Calculated properties

r2SCAN+rVV10 predicts that C3H5KN4O3S in P21/c, No. 14 has a repeat distance per layer in the bulk of 9.59 Å and a shortest interlayer contact of 2.30 Å.
r2SCAN+rVV10 predicts that Nb2NiS5 in Cmcm has a repeat distance per layer in the bulk of 6.07 Å and a shortest interlayer contact of 3.59 Å.
r2SCAN+rVV10 predicts that AuSeO4 in P-1 has a repeat distance per layer in the bulk of 4.22 Å and a shortest interlayer contact of 2.78 Å.
r2SCAN+rVV10 predicts that NiSCl in Pmmn has a repeat distance per layer in the bulk of 6.89 Å and a shortest interlayer contact of 3.53 Å.